Simulation summary

Compound; Space group; System; Method; Remark; Result; observed
tetragonal barium molybdate; -; -; GGA-PBEsol; -; "lowest optical phonon at the zone centre (negative if imaginary) 74.81 cm⁻¹; mean electronic relative permittivity 3.667; long-wavelength refractive index (mean over directions) 1.915; birefringence (extraordinary less ordinary index) -0.005"; -
monoclinic GaAl4BAs6; No. 8; -; rMS-RPBEl; -; calculated band gap 0.84 eV; -
orthorhombic Cs2Rb2NaAg3S4; No. 42; -; GGA-PBEsol; -; electron effective mass 0.22 m_e; -
HfZrCo2Zn; Imm2; +1.5% uniaxial strain along [010]; r2SCAN meta-GGA; without LO-TO splitting; highest zone-center phonon 252 cm-1; -
Rb2InBi; Cmcm; on the lattice of Rb2AuBi; GGA-PBEsol; -; density of states within about 0.2 eV of the Fermi level 0.961 states/eV per atom; -
Sr2Ru4GaGeAs2; Amm2; -; vdW-DF-cx; -; volume 19.0 Å³/atom; -
MnNi5; P-6m2; -; r2SCAN meta-GGA; -; volume 11.1 Å³/atom; -
tetragonal ordered Sc0.75In0.25N; No. 123; +1.5% uniaxial strain along [001]; DFT-LDA; -; volume 11.4 Å³/atom; -
trigonal Ac2NOCl; No. 156; -; GGA-PBEsol; -; "mean electronic relative permittivity 5.055; long-wavelength refractive index (mean over directions) 2.248; birefringence (extraordinary less ordinary index) -0.057"; -
rhombohedral ordered PbSe0.8Te0.2; No. 166; -; GFN1-xTB (tight binding); -; volume 26.8 Å³/atom; -
rock-salt calcium oxide; No. 225; -; r2SCAN+D3(BJ); -; "mean electronic relative permittivity 3.530; long-wavelength refractive index (mean over directions) 1.879; birefringence (extraordinary less ordinary index) 0.000"; electronic permittivity 3.4 (from n squared), refractive index 1.83 (cubic, at 589 nm, light microscopy)
HfMoSi; P-62m; -; BEEF-vdW; -; calculated band gap 0.00 eV; -